Formula, Symmetry, System, Theory, Remark, Result
Cu1 Mn2 O12 P3, "P-1, No. 2", -, r²SCAN+U, -, mean phonon frequency ⟨ω⟩ for Cu atoms 170 cm^-1; mean phonon frequency ⟨ω⟩ for Mn atoms 314 cm^-1; mean phonon frequency ⟨ω⟩ for P atoms 630 cm^-1; mean phonon frequency ⟨ω⟩ for O atoms 511 cm^-1
orthorhombic LaFeO3, -, at a temperature of 600 K, r²SCAN+U, -, median heat-carrier MFP 25 nm; median vg of heat-carrying phonons 3.0 km s⁻¹; κ-weighted median phonon relaxation time 7.1 ps
BaNiIrO6, P312, -, r²SCAN+U and HSE06, -, "maximum thickness-shear electromechanical coupling coefficient k² 1.0 %; highest transverse thin-film piezoelectric coefficient e31,f 0.36 C/m2; energy harvesting figure of merit in the optimum orientation 0.94 GPa"
Mg4 O5 Zn1, "C2/m, No. 12", at a temperature of 300 K, DFT-r2SCAN, -, a-axis κph within one 100 nm crystallite 8.7 W/mK; b-axis lattice thermal conductivity of a single 100 nm grain 12 W/mK; lattice thermal conductivity κL of an individual 100 nm crystallite along the c axis 7.6 W/mK
K2AuPO4, P21/m, -, DFT-r2SCAN, without LO-TO splitting, highest-frequency Γ mode without LO–TO splitting 1139 cm^-1
half-Heusler TbNiSb, -, -, DFT-r2SCAN, -, maximum longitudinal piezoelectric modulus e 0.42 C/m2; piezoelectric coefficient d33 maximized over crystal orientation 4.2 pC/N; maximum shear piezoelectric charge constant 7.2 pC/N; absolute hydrostatic piezoelectric constant dh 0.0 pC/N; largest longitudinal piezoelectric voltage constant 23.2 mV m/N; maximum thickness-mode electromechanical coupling coefficient k_t² 0.6 %
Be2 Ge1 P4 Si1, "I-4, No. 82", -, DFT-r2SCAN, -, per-axis rms displacement of Be atoms from equilibrium at 0 K 0.065 Å; per-axis rms displacement of Ge atoms from equilibrium at 0 K 0.038 Å; per-axis rms displacement of Si atoms from equilibrium at 0 K 0.046 Å; per-axis rms displacement of P atoms from equilibrium at 0 K 0.046 Å
paracostibite CoSbS, -, -, DFT-r2SCAN, without LO-TO splitting, highest-frequency Γ mode without LO–TO splitting 362 cm^-1
HfZr2Se6, P-3m1, electrons, HSE06 + SOC, -, Seebeck coefficient S at room temperature and doping concentration 1e+18 cm⁻³ -568 μV K⁻¹; Seebeck coefficient S at room temperature and doping concentration 1e+19 cm⁻³ -371 μV K⁻¹; Seebeck coefficient S at room temperature and doping concentration 1e+20 cm⁻³ -182 μV K⁻¹; Seebeck coefficient S at room temperature and doping concentration 1e+21 cm⁻³ -58 μV K⁻¹
Fe1 Si1 W1, "F-43m, No. 216", -, DFT-r2SCAN, -, vibrational free energy at 50 K 51 meV/atom; vibrational free energy at 100 K 49 meV/atom; vibrational free energy at 200 K 39 meV/atom; vibrational free energy at 298 K 20 meV/atom; vibrational free energy at 600 K -77 meV/atom; vibrational free energy at 1000 K -263 meV/atom
F1 O1 V1, "P21, No. 4", -, r²SCAN+U and HSE06, -, C46 -2.9 GPa
Gd3 O7 Sb1, "Cmcm, No. 63", -, DFT-r2SCAN, -, per-axis rms displacement of Gd atoms from equilibrium at 298 K 0.074 Å; per-axis rms displacement of Sb atoms from equilibrium at 298 K 0.051 Å; per-axis rms displacement of O atoms from equilibrium at 298 K 0.085 Å
Cd1 S1 Se4 Zn4, "Imm2, No. 44", -, DFT-HSE06, -, optical dielectric constant 5.88; optical refractive index 2.43; birefringence magnitude 0.008; reflectance in the transparent region below the gap 0.173; high-frequency polarizability α∞ 34.3 Å³ per formula unit
Pt4 Sb4 Ti2 Zr1, "I-42m, No. 121", hole-type charge carriers, r²SCAN + SOC, "The undoped crystal's own electrons and holes change the coefficient by 10 μV/K or more up to 10¹⁹ per cm³ at 900 K, and the second set's often at heavier doping and lower temperature too. Those values hang on the gap, and on giving electrons and holes the same relaxation time. HSE06 gives these bands a gap of 1.40 eV", (S²σ/τ)_max at room temperature subject to abs(S) ≥ 100 μV/K 15 ×10¹⁰ W/(m K² s)
Ga1 O1 P1 Sr1, "P63mc, No. 186", -, DFT-r2SCAN, -, maximum phonon frequency 656 cm^-1; phonon band center 248 cm^-1; Debye temp. (from avg. phonon frequency) 477 K; largest gap in the vibrational density of states (VDOS) 136 cm^-1; zero-point vibrational energy (ZPVE) 46.2 meV/atom; specific heat cv at 298 K 0.423 J/g·K
Ca2MnRhO6, P21/m, -, r²SCAN+U, -, mean phonon frequency ⟨ω⟩ for Ca atoms 221 cm^-1; mean phonon frequency ⟨ω⟩ for Mn atoms 292 cm^-1; mean phonon frequency ⟨ω⟩ for Rh atoms 247 cm^-1; mean phonon frequency ⟨ω⟩ for O atoms 405 cm^-1
C10H8CdN2O4S, "P-421m, No. 113", hole-type charge carriers, HSE06 + SOC, -, Seebeck coefficient S at room temperature and doping concentration 1e+18 cm⁻³ 627 μV K⁻¹; Seebeck coefficient S at room temperature and doping concentration 1e+19 cm⁻³ 428 μV K⁻¹; Seebeck coefficient S at room temperature and doping concentration 1e+20 cm⁻³ 231 μV K⁻¹; Seebeck coefficient S at room temperature and doping concentration 1e+21 cm⁻³ 60 μV K⁻¹
Cl1 Rh1 Te1, "C2/m, No. 12", electron carriers, r²SCAN + SOC, "The undoped crystal's own electrons and holes change the coefficient by 10 μV/K or more up to 10¹⁹ per cm³ at 900 K, and the second set's often at heavier doping and lower temperature too. Those values hang on the gap, and on giving electrons and holes the same relaxation time. r2SCAN usually makes a gap too narrow. HSE06 gives these bands a gap of 1.63 eV", maximum power factor divided by relaxation time at room temperature 27 ×10¹⁰ W/(m K² s); maximum power factor divided by relaxation time at 600 K 65 ×10¹⁰ W/(m K² s); maximum power factor divided by relaxation time at 900 K 90 ×10¹⁰ W/(m K² s)
Al3 N4 Sc1, "Cm, No. 8", -, DFT-r2SCAN, -, N rms displacement ⟨u²⟩^(1/2) per Cartesian component at 0 K 5.0 pm; N rms displacement ⟨u²⟩^(1/2) per Cartesian component at room temperature 6.5 pm; Al rms displacement ⟨u²⟩^(1/2) per Cartesian component at 0 K 4.3 pm; Al rms displacement ⟨u²⟩^(1/2) per Cartesian component at room temperature 6.1 pm; Sc rms displacement ⟨u²⟩^(1/2) per Cartesian component at 0 K 3.9 pm; Sc rms displacement ⟨u²⟩^(1/2) per Cartesian component at room temperature 6.2 pm
α-Mn2GeO4, -, at a temperature of 300 K, r²SCAN+U, -, cubic force at classical thermal amplitudes (% of harmonic) 16; 4ph percentage of the scattering rate of heat-carrying modes 10; percentage contribution of tunneling to thermal conductivity 13
Bi2 Li4 Sr1, "R-3m, No. 166", -, DFT-r2SCAN, -, per-axis rms displacement of Li atoms from equilibrium at 298 K 0.158 Å; per-axis rms displacement of Sr atoms from equilibrium at 298 K 0.118 Å; per-axis rms displacement of Bi atoms from equilibrium at 298 K 0.106 Å
Sr4CoSbO8, Cmmm, -, r²SCAN+U, -, magnetic moment 0.00 Bohr magnetons per atom
Y2Cu2O5, C2/m, -, DFT-r2SCAN, without LO-TO splitting, highest-frequency Γ mode without LO–TO splitting 641 cm^-1
F6 Fe1 Ge1, "P-1, No. 2", at a temperature of 300 K, r²SCAN+U, -, 50% thermal conductivity accumulation frequency 62 cm^-1; 90% thermal conductivity accumulation frequency 234 cm^-1